Computed values

Compound	Symmetry	Theory	Remark	Result
film of cubic MgAl2O4(110) on α-Ge3N4(10-10)	-	r²SCAN+rVV10 with HSE06 band edges	-	valence offset (film less substrate) -2.54 eV; conduction offset (film less substrate) 0.908 eV
tetragonal Ta3B2(100)/cubic Rb2Te(110)	-	r²SCAN+rVV10 with HSE06 band edges	this method failed a lab check: a barrier's change between two metals on one substrate	electron barrier 0.542 eV; hole barrier 1.98 eV
cubic C(111) grown on rhombohedral MgTiO3(0001)	-	r²SCAN+rVV10	-	shortest distance across 2.16 Å
MoGe	P2_13	r2SCAN	-	net magnetic moment 0.00 μB per atom